Simulation summary

La6As2P3Se in P-1, neutral interstitial hydrogen, 36-atom cell, chemical potentials of the pure elements / GGA-PBEsol / formation energy 0.1 eV
FeCoSi in Pnma / r²SCAN / volume 11 A^3/atom
Cu2Sn3(0001) surface in R-3c, slab thickness = 7.9 Å / GGA-PBEsol / surface energy per unit area 1.0 J/m^2
In2Ga5P2As5 in Cm, neutral indium vacancy (next to 1 As and 3 P), 42-atom cell, chemical potentials of the pure elements / PET-MAD-S 1.6 (machine-learned potential) / formation energy 3.9 eV